Calculated properties

At the DFT (r2SCAN) level, TlFe2Se2 [Cmcm] shows a Fe-projected spin moment magnitude from a calculation with spin-orbit coupling of 3.03 μ_B.
According to r2SCAN+rVV10, CsLiUTe3 [Cmcm] has a U-projected spin moment magnitude from a calculation with spin-orbit coupling of 2.06 μ_B and a total spin magnetization with SOC of 1.92 μB per formula unit.
According to DFT (r2SCAN), CrRh8Pt2 [C2/m] has a Cr-projected spin moment magnitude from a calculation with spin-orbit coupling of 2.51 μ_B, a Rh-projected spin moment magnitude from a calculation with spin-orbit coupling of 0.28 μ_B and a total spin magnetization with SOC of 0.27 μB per formula unit.
According to DFT (r2SCAN), MnAu8Ga2 [P-1] has a Mn-projected spin moment magnitude from a calculation with spin-orbit coupling of 4.35 μ_B and a total spin magnetization with SOC of 4.65 μB per formula unit.